Sc2GeBr2 [R-3m], at 600 K
functional: r2SCAN+rVV10
lattice thermal conductivity: 3.0 W/(m K)
isotopically pure lattice thermal conductivity: 3.1 W/(m K)
lattice thermal conductivity in 100 nm grains: 2.5 W/(m K)
lattice thermal diffusivity: 1.8 mm²/s
isochoric heat capacity: 1.66 MJ/(m³ K)
heat capacity weighted anharmonic linewidth percent of frequency: 3.0